[HSE06 with r²SCAN's spin-orbit shift] 2D heterostructure GaGeTe/SnSe: theoretical energy gap of SnSe = 1.51 eV, theoretical energy gap of GaGeTe = 1.58 eV
[r²SCAN+rVV10] orthorhombic La3InTe2 [Immm]: theoretical band gap = 0.00 eV
[HSE06 with spin–orbit coupling] ZnCdSe (Zn fraction 0.1875)–Zn0.625Mg0.375S0.1875Se0.8125 heterointerface (substrate: InP(001)): conduction band offset E_c(Zn0.625Mg0.375S0.1875Se0.8125) − E_c(Zn0.1875Cd0.8125Se) = 0.797 eV, valence band offset E_v(Zn0.1875Cd0.8125Se) − E_v(Zn0.625Mg0.375S0.1875Se0.8125) = 0.324 eV, theoretical energy gap of Zn0.1875Cd0.8125Se = 1.46 eV, theoretical energy gap of Zn0.625Mg0.375S0.1875Se0.8125 = 2.58 eV
[r²SCAN+rVV10] V(100)/BaZrO3(100) interface (remark: this method failed a lab check: work of separation): work of separation = 2.95 J m⁻²
[r²SCAN+rVV10] bilayer ScPS4 (remark: this method failed a lab check: work of separation): work of separation = 0.231 J m⁻²
[r²SCAN+rVV10] Au(100)/BaWO4(001) interface: closest atomic contact across the interface = 2.58 Å, interface dipole = 0.848 eV
[r²SCAN+rVV10] Au(111)/RbH(100) interface (remark: this method failed a lab check: work of separation): work of separation = 0.783 J m⁻²
[r²SCAN with HSE06 band edges] CrTi on top of amorphous Al2O3 (remark: a learned potential made the glass; doubtful): p-type SBH = 4.67 eV
[r²SCAN] film of TiSi2 on ZnS(001): interface energy E_int = 0.864 J m⁻²
[r²SCAN] monoclinic HgCd2O3 [C2/m]: shear elastic modulus = 20 GPa, elastic modulus = 55 GPa
[HSE06 with spin–orbit coupling] GaAs0.375P0.625/Al0.6875Ga0.3125As on GaAs(001): conduction band offset E_c(Al0.6875Ga0.3125As) − E_c(GaAs0.375P0.625) = 0.0458 eV, valence band offset E_v(GaAs0.375P0.625) − E_v(Al0.6875Ga0.3125As) = 0.227 eV, theoretical energy gap of GaAs0.375P0.625 = 1.68 eV, theoretical energy gap of Al0.6875Ga0.3125As = 1.95 eV
[r²SCAN+rVV10] monolayer GaTe on ZrSiTe: W_ad (unrelaxed) = 0.242 J m⁻², height of the monolayer above the substrate surface = 3.73 Å, contact work function = 4.88 eV, vacuum level (VL) shift due to the added sheet = -0.0643 eV
[r²SCAN+rVV10 with HSE06 band edges] F-43m HfPdSn(110) on P21/c SrNb2O6(010): valence band offset E_v(HfPdSn) − E_v(SrNb2O6) = 3.91 eV, conduction band offset E_c(HfPdSn) − E_c(SrNb2O6) = -0.0200 eV
[r²SCAN+rVV10] Co2Si(100)/AlB2(0001) interface: work of separation = 4.75 J m⁻², closest atomic contact across the interface = 2.24 Å, contact potential = 0.184 eV
[r²SCAN with hybrid band edges] film of amorphous ZrO1.71N0.19 on 4H-SiC (remark: a learned potential made the glass; this method failed a lab check: barrier for electrons): ΔE_c (ZrO1.71N0.19 relative to 4H-SiC) = 0.0140 eV
[r²SCAN+rVV10 with HSE06 band edges] SnSe monolayer/Cr(110) (remark: the sheet didn't stay whole; this method failed a lab check: a barrier's change between two contacts, against spectra): n-type SBH = 0.977 eV, p-type SBH = 0.569 eV